Relaxed structures from a DFT study of a vacancy of Ge next to interstitial H in Ge (Fd-3m); at the measured lattice

They can include metastable forms, forms that only their symmetry keeps from distorting, and reference structures, such as a clean host or a free molecule. Many lattices were held, and may come from another functional. Learned potentials proposed many of the starting structures, and made any amorphous part.

A supercell with the defect (215 Ge and 1 H atoms, charge -2, net moment 1 μB), relaxed in HSE06:
216
Lattice="-16.9712 0.0001 0 -0.0001 16.9732 0 0 0 -16.9735" pbc="T T T"
Ge -16.342 0.621 -16.346
Ge -10.612 0.7 -16.266
Ge -4.975 0.74 -16.266
Ge -13.44 3.526 -16.27
Ge -7.787 3.541 -16.266
Ge -2.124 3.526 -16.264
Ge -16.268 6.358 -16.266
Ge -10.615 6.367 -16.266
Ge -4.946 6.371 -16.266
Ge -13.444 9.198 -16.268
Ge -7.771 9.198 -16.267
Ge -2.121 9.204 -16.267
Ge -10.611 12.025 -16.271
Ge -4.869 12.067 -16.322
Ge -7.768 14.85 -16.264
Ge -13.453 14.85 -16.266
Ge -16.311 12.062 -16.25
H -2.692 15.519 -15.722
Ge -0.953 13.592 -15.162
Ge -12.028 2.117 -14.852
Ge -0.687 2.1 -14.873
Ge -14.849 4.945 -14.856
Ge -9.201 4.954 -14.851
Ge -3.53 4.952 -14.857
Ge -12.025 7.787 -14.853
Ge -0.706 7.785 -14.858
Ge -14.868 10.627 -14.865
Ge -9.19 10.614 -14.857
Ge -12.028 13.438 -14.857
Ge -6.339 13.418 -14.873
Ge -14.885 16.275 -14.869
Ge -9.191 16.26 -14.856
Ge -6.378 2.136 -14.845
Ge -6.364 7.782 -14.848
Ge -3.539 10.619 -14.849
Ge -3.603 16.35 -14.789
Ge -16.374 14.811 -13.566
Ge -2.066 12.068 -13.518
Ge -13.449 0.695 -13.445
Ge -7.784 0.705 -13.432
Ge -2.12 0.735 -13.415
Ge -16.265 3.529 -13.442
Ge -10.613 3.531 -13.437
Ge -4.952 3.545 -13.434
Ge -13.441 6.365 -13.443
Ge -7.785 6.368 -13.437
Ge -2.122 6.37 -13.442
Ge -16.267 9.203 -13.439
Ge -10.61 9.201 -13.441
Ge -4.944 9.193 -13.443
Ge -13.447 12.025 -13.439
Ge -7.771 12.025 -13.442
Ge -10.613 14.848 -13.44
Ge -4.958 14.844 -13.43
Ge -14.906 13.454 -12.081
Ge -14.85 2.116 -12.028
Ge -9.198 2.121 -12.018
Ge -3.542 2.133 -12.011
Ge -12.028 4.949 -12.026
Ge -0.709 4.947 -12.031
Ge -6.368 4.958 -12.019
Ge -14.855 7.78 -12.029
Ge -9.196 7.787 -12.022
Ge -3.539 7.781 -12.023
Ge -12.026 10.614 -12.026
Ge -6.359 10.608 -12.028
Ge -0.72 10.626 -12.041
Ge -9.188 13.44 -12.03
Ge -3.514 13.418 -12.049
Ge -12.03 16.264 -12.026
Ge -6.367 16.26 -12.019
Ge -0.703 16.251 -12.048
Ge -16.267 0.699 -10.614
Ge -10.614 0.702 -10.607
Ge -4.955 0.705 -10.602
Ge -13.442 3.532 -10.608
Ge -7.783 3.538 -10.603
Ge -2.123 3.54 -10.601
Ge -16.27 6.363 -10.612
Ge -10.614 6.364 -10.61
Ge -4.95 6.368 -10.601
Ge -13.442 9.194 -10.614
Ge -7.778 9.202 -10.609
Ge -2.121 9.198 -10.617
Ge -16.266 12.024 -10.62
Ge -10.607 12.028 -10.615
Ge -4.945 12.025 -10.616
Ge -13.463 14.844 -10.632
Ge -2.124 14.85 -10.619
Ge -7.784 14.851 -10.602
Ge -12.027 2.117 -9.194
Ge -6.368 2.121 -9.188
Ge -0.709 2.114 -9.197
Ge -14.857 4.947 -9.197
Ge -9.198 4.953 -9.189
Ge -3.537 4.954 -9.185
Ge -12.028 7.779 -9.198
Ge -6.365 7.787 -9.19
Ge -0.714 7.779 -9.199
Ge -14.852 10.61 -9.202
Ge -9.191 10.617 -9.196
Ge -3.53 10.613 -9.197
Ge -12.026 13.437 -9.203
Ge -6.356 13.44 -9.198
Ge -0.707 13.439 -9.202
Ge -14.854 16.26 -9.197
Ge -9.198 16.263 -9.189
Ge -3.531 16.26 -9.195
Ge -13.44 0.7 -7.778
Ge -7.781 0.702 -7.773
Ge -2.122 0.701 -7.774
Ge -16.266 3.528 -7.779
Ge -10.61 3.529 -7.776
Ge -4.95 3.532 -7.772
Ge -13.44 6.358 -7.78
Ge -7.777 6.365 -7.772
Ge -2.121 6.367 -7.771
Ge -16.267 9.193 -7.786
Ge -10.602 9.189 -7.785
Ge -4.947 9.201 -7.776
Ge -13.435 12.019 -7.786
Ge -7.772 12.028 -7.779
Ge -2.116 12.025 -7.776
Ge -16.268 14.846 -7.775
Ge -4.947 14.849 -7.773
Ge -10.612 14.851 -7.774
Ge -14.853 2.114 -6.364
Ge -9.193 2.117 -6.359
Ge -3.535 2.117 -6.358
Ge -12.024 4.945 -6.362
Ge -6.361 4.949 -6.357
Ge -0.709 4.942 -6.364
Ge -14.853 7.777 -6.371
Ge -9.189 7.779 -6.358
Ge -3.535 7.786 -6.36
Ge -12.016 10.607 -6.371
Ge -6.362 10.614 -6.36
Ge -0.699 10.608 -6.364
Ge -14.846 13.429 -6.364
Ge -9.183 13.437 -6.36
Ge -3.53 13.438 -6.358
Ge -12.025 16.261 -6.361
Ge -6.362 16.263 -6.356
Ge -0.707 16.263 -6.357
Ge -16.264 6.356 -4.952
Ge -13.431 9.189 -4.955
Ge -16.266 0.705 -4.939
Ge -10.608 0.7 -4.946
Ge -4.942 0.696 -4.938
Ge -13.439 3.528 -4.948
Ge -7.779 3.532 -4.944
Ge -2.118 3.526 -4.945
Ge -10.607 6.359 -4.946
Ge -4.945 6.365 -4.945
Ge -7.773 9.194 -4.944
Ge -2.12 9.198 -4.942
Ge -16.266 12.023 -4.942
Ge -10.601 12.019 -4.95
Ge -4.948 12.025 -4.94
Ge -13.442 14.85 -4.945
Ge -7.755 14.844 -4.923
Ge -2.121 14.85 -4.933
Ge -12.023 2.114 -3.532
Ge -6.359 2.116 -3.536
Ge -0.726 2.098 -3.511
Ge -14.852 4.943 -3.533
Ge -9.19 4.947 -3.528
Ge -3.531 4.944 -3.537
Ge -12.015 7.778 -3.532
Ge -6.358 7.78 -3.531
Ge -0.704 7.772 -3.538
Ge -14.848 10.601 -3.539
Ge -9.185 10.61 -3.533
Ge -3.523 10.626 -3.519
Ge -12.022 13.429 -3.539
Ge -0.69 13.435 -3.514
Ge -6.307 13.453 -3.479
Ge -14.868 16.248 -3.518
Ge -9.19 16.26 -3.532
Ge -3.519 16.276 -3.501
Ge -13.447 0.705 -2.12
Ge -7.773 0.698 -2.119
Ge -16.264 3.524 -2.122
Ge -10.607 3.528 -2.119
Ge -4.946 3.529 -2.121
Ge -13.434 6.356 -2.122
Ge -7.775 6.364 -2.115
Ge -2.122 6.358 -2.118
Ge -16.264 9.184 -2.121
Ge -10.601 9.193 -2.117
Ge -4.948 9.202 -2.118
Ge -13.444 12.023 -2.121
Ge -7.767 12.024 -2.118
Ge -2.137 12.06 -2.075
Ge -10.611 14.846 -2.117
Ge -16.321 14.906 -2.064
Ge -2.043 0.622 -2.043
Ge -4.822 14.811 -2.011
Ge -14.875 2.098 -0.688
Ge -9.19 2.114 -0.705
Ge -3.515 2.101 -0.727
Ge -12.021 4.943 -0.705
Ge -6.356 4.948 -0.705
Ge -0.707 4.942 -0.707
Ge -14.848 7.772 -0.71
Ge -9.189 7.78 -0.7
Ge -3.529 7.785 -0.708
Ge -12.023 10.609 -0.715
Ge -6.345 10.626 -0.695
Ge -0.695 10.614 -0.719
Ge -14.871 13.435 -0.724
Ge -9.185 13.439 -0.707
Ge -12.03 16.263 -0.707
Ge -6.339 16.252 -0.711
Ge -3.224 13.589 -0.463
Ge -0.947 15.96 -0.47
